Computed values

DFT (r2SCAN) gives a Ta_V center in AlV₂C (P6₃/mmc) a magnetic moment on the Ta atom of 0 Bohr magnetons, a V_rel of 5.7 Å3, a minimum Ta-C distance of 2.11 angstrom and a minimum Ta-Al distance of 2.74 angstrom.